Simulation summary

compound; space group; theory; remark; result
ScMoO4Cl; P4/nmm; r²SCAN shifted to the HSE06 gap; -; "n_∞ 1.93; optical permittivity ε_opt 3.72; index of refraction at 589 nm 1.98; long-wavelength refractive-index anisotropy 0.013; 589 nm birefringence 0.017; Abbe value 26"
Ca4BiAsN; Cmcm; r²SCAN+rVV10; -; "avg. Bader charge (Ca) 1.39 e; avg. Bader charge (Bi) -1.78 e; avg. Bader charge (As) -1.91 e; avg. Bader charge (N) -1.89 e"
V12PdGe3; Pmmm; DFT (r2SCAN); -; density of states at the Fermi energy 1.11 per eV per atom
ScSe2; P-1; r²SCAN+rVV10; -; "ΔE_hull 107 meV/atom; cohesive energy 4.75 eV per atom; crystal density 4.46 g/cm3"
Zr4AlC3; P63/mmc; DFT (r2SCAN); -; B_0 163 GPa
ScMgB4; P6/mmm; DFT (r2SCAN); -; "L* (CIELAB colour) 66; CIELAB a* -2; CIE 1976 b* coordinate 6; chroma C* 7"
Ho2CuB8O16; Pbam; DFT (r2SCAN); 4f levels left out; "ΔE_hull 23 meV/atom; crystal density 4.65 g/cm3; total magnetization excluding 4f moments 1 μB per formula unit"
CoCr3P6Te2O24; P1; r²SCAN+U; -; "minimum P–O interatomic distance 1.49 Å; minimum Cr–O interatomic distance 1.89 Å; minimum Co–O interatomic distance 1.90 Å; minimum Te–O interatomic distance 1.95 Å"
Mo15Se19; R-3c; DFT (r2SCAN); -; "N_4d(E_F) of Mo in states/(eV·Mo atom) 0.73; N_4p(E_F) of Se in states/(eV·Se atom) 0.27"
LaCoB3O7; Cmme; r²SCAN+U; -; "electric field gradient V_zz at La -16.2 ×10²¹ V/m²; EFG asymmetry parameter η at the La site 0.81; absolute value of the nuclear quadrupole coupling constant of lanthanum 80.8 MHz; highest La NQR frequency 16.1 MHz; electric field gradient V_zz at Co -10.2 ×10²¹ V/m²; EFG asymmetry parameter η at the Co site 0.90"
Cu2CdCl4; P-42m; r²SCAN shifted to the HSE06 gap; -; "refractive index at 589 nm (E ⊥ c) 1.95; refractive index n in the crystallographic c direction at λ = 589 nm 1.96"
Nb3N2; R-3c; DFT (r2SCAN); -; "modulus of elasticity in shear 130 GPa; Young's modulus E 338 GPa; negative ratio of transverse to axial strain 0.30; crystal density 8.20 g/cm3; bulk modulus −V(∂P/∂V) 287 GPa; universal anisotropy factor A_U 0.17"